compound & symmetry & case & theory & remark & result \\
\hline
Au2GaSn2 & Cmc21 & (110) surface, 8.1 Å film & MS-B86bl & - & calculated band gap 0.00 eV \\
4H-Ge & - & substitutional vanadium atom (site 2 of 2), sublattice concentration 1/32 & GGA-PBEsol & doubtful: the moment doesn't fit the electron count, so bands are partly filled on this k-mesh & net spin moment of the cell 1.443 μB; largest spin moment on one atom 1.410 μB \\
(010)-oriented ordered Mg$_{0.5}$Cd$_{0.5}$S surface & No. 26 & t$_{film}$ = 21.1 Å & HISS & - & calculated band gap 3.73 eV \\
ZrS$_3$ & No. 11 & substitutional cobalt on the sulfur site (site 1 of 3), sublattice concentration 1/24 & LDA+U & doubtful: the moment doesn't fit the electron count, so bands are partly filled on this k-mesh & net spin moment of the cell 1.104 μB; largest spin moment on one atom 1.647 μB \\
VRu$_3$ & No. 194 & - & HSE & - & calculated band gap 0.00 eV \\
Cs$_2$RhF$_4$Cl$_2$ & No. 139 & neutral vacant chlorine site, supercell of 36 atoms & r²SCAN & - & mean outward shift of the defect site's first shell of neighbours 0.003 Å; largest shift of a host atom 0.117 Å \\
Fe2Al3 & I4/mmm & neutral Al-on-Fe antisite, 25-atom cell & SCAN+rVV10 & - & density of states within about 0.4 eV of the Fermi level 0.382 states/eV per atom; spin polarisation near the Fermi level -1.32 %; net spin moment of the cell 1.628 μB; largest spin moment on one atom 0.934 μB \\
Hf$_5$IrGa$_2$ & No. 69 & substitutional scandium on the hafnium site (6-fold site), sublattice concentration 1/20 & GGA-PBEsol & - & substitution energy 0.03 eV \\
TiWRh$_3$Co$_3$ & No. 115 & neutral tungsten antisite on the rhodium site (next to 4 Co, 4 Rh and 4 Ti), relative to the pure elements, supercell of 32 atoms & r²SCAN & - & formation energy 1.82 eV \\
Ca$_4$LaSe$_5$ & No. 139 & neutral vacant selenium site (next to 2 Ca and 4 La), relative to the pure elements, supercell of 30 atoms & vdW-DF3-opt2 & doubtful: it includes the strain energy of another functional's geometry & formation energy 4.95 eV \\
(110)-oriented SrCuGe surface & No. 109 & t$_{film}$ = 7.6 Å & r²SCAN & - & work function 3.39 eV \\
(110)-oriented Y$_5$Au$_4$Al surface & No. 123 & t$_{film}$ = 10.1 Å & HSE & doubtful: it includes the strain energy of another functional's geometry & surface energy 1.09 J/m2 \\